DFT results

amorphous Zn0.46In0.26Si0.15Ga0.13O1.34 by r2SCAN+rVV10 (remark: a learned potential made the glass) => density 5.42 g/cm³
amorphous Zr0.57Co0.28Ta0.15 by r2SCAN (remark: a learned potential made the glass) => density 8.496 g/cm³, mean coordination 12.417, average bond length 2.987 Å, formation energy -0.007 eV/atom
amorphous Al0.57Si0.35Ti0.08O1.71 by a learned potential => density 2.636 g/cm³, atom density 76.319 atoms/nm³, cation coordination number (average) 4.287
amorphous Te0.58Ge0.31Sb0.11 by r2SCAN+rVV10 (remark: a learned potential made the glass) => density 5.65 g/cm³
amorphous Sn67Al33 oxide by r2SCAN+rVV10 (remark: a learned potential made the glass) => density 5.832 g/cm³, tensile modulus 152.145 GPa, avg. CN of cations 5.625, average bond length 2.003 Å, formation energy -2.173 eV/atom
amorphous Se0.65Si0.19Ge0.16 by r2SCAN+rVV10 (remark: a learned potential made the glass) => density 3.667 g/cm³, tensile modulus 13.523 GPa, mean coordination 2.683, average bond length 2.332 Å, formation energy -0.312 eV/atom
amorphous Al0.58Mg0.42O1.29 by r2SCAN+rVV10 (remark: a learned potential made the glass) => density 3.076 g/cm³, tensile modulus 139.577 GPa, avg. CN of cations 4.639, average bond length 1.903 Å, formation energy -3.108 eV/atom
amorphous zirconium magnesium strontium oxynitride (Mg/(Zr+Mg+Sr) = 0.12, Sr/(Zr+Mg+Sr) = 0.08, N/(N+O) = 0.17) by r2SCAN+rVV10 (remark: a learned potential made the glass) => density 5.18 g/cm³
amorphous Ge28S72 by r2SCAN+rVV10 (remark: a learned potential made the glass) => density 2.521 g/cm³, tensile modulus 11.386 GPa, mean coordination 2.560, average bond length 2.213 Å, formation energy -0.233 eV/atom
amorphous aluminum scandium oxynitride (Sc/(Al+Sc) = 0.2, N/(N+O) = 0.35) by r2SCAN+rVV10 (remark: a learned potential made the glass) => density 3.236 g/cm³, tensile modulus 173.810 GPa, avg. CN of cations 4.492, average bond length 1.912 Å, formation energy -2.620 eV/atom
amorphous silicon barium aluminum calcium oxynitride (Ba/(Si+Ba+Al+Ca) = 0.15, Al/(Si+Ba+Al+Ca) = 0.14, Ca/(Si+Ba+Al+Ca) = 0.09, N/(N+O) = 0.15) by r2SCAN+rVV10 (remark: a learned potential made the glass) => density 3.186 g/cm³, tensile modulus 70.564 GPa, avg. CN of cations 4.709, average bond length 2.041 Å, formation energy -2.806 eV/atom
amorphous Ge28Se39S33 by r2SCAN+rVV10 (remark: a learned potential made the glass) => density 3.434 g/cm³, tensile modulus 12.853 GPa, mean coordination 2.560, average bond length 2.302 Å, formation energy -0.199 eV/atom
amorphous Te0.85As0.05Ge0.05Si0.05 by a learned potential => density 5.454 g/cm³, atom density 28.017 atoms/nm³, mean coordination number ⟨r⟩ 2.520
amorphous Te0.35Sb0.28Ge0.23P0.14 by r2SCAN+rVV10 (remark: a learned potential made the glass) => density 5.51 g/cm³
amorphous Ta73Ti27 oxide by r2SCAN+rVV10 (remark: a learned potential made the glass) => density 6.79 g/cm³
amorphous Se0.62Ge0.38 by a learned potential => density 4.279 g/cm³, atom density 33.661 atoms/nm³, mean coordination number ⟨r⟩ 2.768